Ba3MoSe6 [C2/m] / GGA-PBEsol (remark: doubtful) / real part of the complex refractive index at 589 nm: 2.053